With r²SCAN+rVV10, we obtain for layered hexagonal (held flat) AlN with Hf on 8.33% of the cation sites and C on 8.33% of the anion sites (stress-free, one quasi-random Al44Hf4C4N44 cell) an effective CN of C of 4.8 and an average bond length of C of 2.003 angstrom.